Simulation summary

When an O atom (bonded to 2 In and 1 Ga; 2.60 Å from the defect) at an O vacancy (charge +2; the missing O was bonded to 3 In and 1 Zn; nearest metals In at 2.1 Å, Zn at 2.2 Å, In at 2.4 Å, In at 2.9 Å and Ga at 3.0 Å) in a-InGaZnO4 is calculated with LAK on r²SCAN geometries (remark: such values missed their lab check; a learned potential made the glass), the quadrupole coupling C_Q of ¹⁷O is 5.78 MHz. We ran HSE06 on r²SCAN geometries on an O atom (bonded to 3 In at 2.07 to 2.13 Å) in amorphous indium gallium oxide with an atomic In:Ga ratio of 3:1 (pristine, quenched model 2) (remark: such values missed their lab check; a learned potential made the glass) and found that its quadrupole coupling C_Q of ¹⁷O is 6.28 MHz. When an O atom (bonded to 2 In and 1 Ga; 3.05 Å from the defect) at interstitial H (charge -1; as H on metal; nearest metals In at 1.7 Å, Zn at 2.3 Å, Ga at 3.0 Å, In at 3.4 Å and In at 3.4 Å) in amorphous In-Ga-Zn oxide (In:Ga:Zn = 2:1:1) is calculated with r²SCAN (remark: such values missed their lab check; a learned potential made the glass; usually not the lowest form at this charge), the quadrupole coupling C_Q of ¹⁷O is 4.50 MHz and the field-gradient asymmetry η is 0.34. We ran LAK on r²SCAN geometries on an O atom (bonded to 3 Ga; 3.54 Å from the defect) at an O vacancy (charge 0; the missing O was bonded to 2 Ga and 2 Zn; nearest metals Ga at 1.5 Å, Ga at 1.7 Å, Zn at 2.5 Å, Zn at 2.6 Å and Ga at 3.3 Å) in amorphous gallium zinc oxide with an atomic Ga:Zn ratio of 5:1 (remark: such values missed their lab check; a learned potential made the glass) and found that its quadrupole coupling C_Q of ¹⁷O is 4.89 MHz. When an O atom (bonded to 4 In and 1 Ga; to 3 In and 1 Ga without the defect; 3.42 Å from the defect) at interstitial H (charge -1; as H on metal; nearest metals Zn at 1.6 Å, Zn at 1.7 Å, In at 2.6 Å, In at 2.7 Å and In at 3.5 Å) in a-InGaZnO (In:Ga:Zn = 3:1:1) is calculated with HSE06 on r²SCAN geometries (remark: such values missed their lab check; a learned potential made the glass; usually not the lowest form at this charge; includes a lasting rearrangement of the glass; the sign means little, as η is near 1), the quadrupole coupling C_Q of ¹⁷O is 2.25 MHz. When an O atom (of a hydroxyl; neighbours Ga at 1.92 Å (which has 5 O), In at 2.21 Å (6 O), In at 2.52 Å (6 O); H at 0.969 Å; 0.97 Å from the defect) at interstitial H (charge +1; as a hydroxyl; nearest metals Ga at 2.4 Å, In at 2.6 Å, Ga at 2.9 Å, In at 3.0 Å and In at 3.2 Å) in amorphous indium gallium oxide with an atomic In:Ga ratio of 1:1 is calculated with LAK on r²SCAN geometries (remark: such values missed their lab check; a learned potential made the glass), the quadrupole coupling C_Q of ¹⁷O is -6.98 MHz and the field-gradient asymmetry η is 0.37. We ran r²SCAN on an O atom (bonded to 3 In; 3.73 Å from the defect) at an O vacancy (charge 0; the missing O was bonded to 3 In; nearest metals In at 1.7 Å, In at 2.1 Å, In at 2.3 Å, In at 3.3 Å and In at 4.0 Å) in a-In2O3 (remark: such values missed their lab check; a learned potential made the glass; the structure isn't a minimum in HSE06; it may ionize in a larger cell) and found that its quadrupole coupling C_Q of ¹⁷O is 4.48 MHz and its field-gradient asymmetry η is 0.63. When an O atom (bonded to 1 In, 2 Ga and 1 Zn; to 1 In, 1 Ga and 1 Zn without the defect; 2.39 Å from the defect) at interstitial H (charge -1; as H on metal; nearest metals Ga at 1.7 Å, Zn at 1.7 Å, Ga at 2.5 Å, Zn at 2.7 Å and Ga at 3.0 Å) in amorphous In-Ga-Zn oxide (In:Ga:Zn = 1:2:1) is calculated with r²SCAN (remark: such values missed their lab check; a learned potential made the glass; usually not the lowest form at this charge; includes a lasting rearrangement of the glass), the quadrupole coupling C_Q of ¹⁷O is -2.56 MHz and the field-gradient asymmetry η is 0.31.